Ga on W's site in amorphous W36Si14N50, mean over sites by RPBE on r2SCAN geometries (remark: not checked against measurements; a learned potential made the glass; the glass settled further at some sites; sites were chosen for an easy hop of the host's atom) → migration barrier into a neighboring W vacancy 0.46 eV